According to r2SCAN+rVV10, the reaction [C4H9S]* + WOCl4 → Cl* + [C4H9S]WOCl3 at a full inhibitor layer of butanethiol (bound by BuSH → C4H9S* + ½ H2; 6.1 per nm²) on W(110) (clean surface) (surface cell area 1.48 nm²) (remark: not checked against measurements) has a reaction energy (from the separated reactants to the adsorbed products) of 0.27 eV and a reaction energy (from the separated reactants to the separated products) of 1.30 eV.